Task: estimate the G0W0@ωB97X-D3(BJ)//ωB97X-D3(BJ) result for gaseous Si(OH)(OMe)3 (name: hydroxytrimethoxysilane) (remark: not checked against measurements).
Answer: binding energy of occupied level 15 counted down from the HOMO, degenerate levels counted once 22.5 eV, binding energy of occupied level 16 counted down from the HOMO, degenerate levels counted once 22.9 eV, binding energy of occupied level 17 counted down from the HOMO, degenerate levels counted once 31.1 eV and binding energy of occupied level 18 counted down from the HOMO, degenerate levels counted once 32.1 eV

Task: estimate the G0W0@ωB97X-D3(BJ)//ωB97X-D3(BJ) result for gaseous Se(NH2)(OiPr) (name: amido(isopropoxo)selenium) (remark: not checked against measurements).
Answer: binding energy of occupied level 15 counted down from the HOMO, degenerate levels counted once 21.5 eV, binding energy of occupied level 16 counted down from the HOMO, degenerate levels counted once 22.6 eV, binding energy of occupied level 17 counted down from the HOMO, degenerate levels counted once 24.7 eV, binding energy of occupied level 18 counted down from the HOMO, degenerate levels counted once 27.6 eV and binding energy of occupied level 19 counted down from the HOMO, degenerate levels counted once 30.9 eV

Q: What does G0W0@ωB97X-D3(BJ)//ωB97X-D3(BJ) give for gaseous Se(NEt2)(OH) (name: (diethylamido)(hydroxo)selenium) (remark: not checked against measurements)?
A: The binding energy of occupied level 15 counted down from the HOMO, degenerate levels counted once is 20.8 eV, the binding energy of occupied level 16 counted down from the HOMO, degenerate levels counted once is 21.8 eV, the binding energy of occupied level 17 counted down from the HOMO, degenerate levels counted once is 23.6 eV, the binding energy of occupied level 18 counted down from the HOMO, degenerate levels counted once is 24.6 eV, the binding energy of occupied level 19 counted down from the HOMO, degenerate levels counted once is 28.3 eV and the binding energy of occupied level 20 counted down from the HOMO, degenerate levels counted once is 30.9 eV.